Calculated properties

| crystal | case | method | remark | result |
|---|---|---|---|---|
| amorphous SiO2 with a free OH density of 1.4 nm⁻² | etch step (*O)3SiF + HF(g) → (*O)2SiF2 + *OH (HF breaking the Si-O back bond, with a neighbouring group of the surface as the proton's relay), Si site with initial bond lengths Si-F 1.58 Å and Si-O 1.63, 1.63, 1.65 Å, breaking the 1.63 Å bond, 1.45 nm² cell | transition-state theory on HSE06-D3(BJ)//r2SCAN+rVV10 with a ωB97M-V cluster correction | r2SCAN+rVV10 missed its lab check on barriers; one patch of a glass that a learned potential made; one site of one small amorphous model; other bonds change too; the surface is metastable, as it has a lower form | log base 10 of the number of barrier crossings per second per open site from the gas at 25 °C and 1 Torr -17.5; log base 10 of the number of barrier crossings per second per open site from the gas at 250 °C and 1 Torr -8.6; log base 10 of the number of barrier crossings per second per open site from the gas at 600 °C and 1 Torr -3.8; log10 k (k in s⁻¹, reaction from the adsorbed state, 25 °C) -14.1; log10 k (k in s⁻¹, reaction from the adsorbed state, 250 °C) -2.7; log10 k (k in s⁻¹, reaction from the adsorbed state, 600 °C) 3.4 |
| Si(100)-(2×1), with one H on each dimer atom | etch step H2O2(g) → H2O (near the surface, with no covalent bond to it) + O (on its neighbour Si and the site's own Si), with the surface's Si-Si (the named bond) parted (the first reaction of H2O2 near the Si-Si back bond of (*Si)2(*SiH)SiF), 1.18 nm² cell | transition-state theory on r2SCAN+rVV10 | this method missed its lab check on barriers; another bond may react more easily | log10 of the rate in s⁻¹ at which a free site reacts over the barrier with the gas at 1 Torr, 25 °C -1.7; log10 of the rate in s⁻¹ at which a free site reacts over the barrier with the gas at 1 Torr, 250 °C -0.2; log10 of the rate in s⁻¹ at which a free site reacts over the barrier with the gas at 1 Torr, 600 °C 0.8; log10 of the surface reaction rate constant in s⁻¹ at 25 °C, from the adsorbed state 2.7; log10 of the surface reaction rate constant in s⁻¹ at 250 °C, from the adsorbed state 6.7; log10 of the surface reaction rate constant in s⁻¹ at 600 °C, from the adsorbed state 8.9 |